Simulation summary

ordered NbW0.5Mo1.5 in Cmm2, no. 35; r²SCAN; calculated band gap 0.00 eV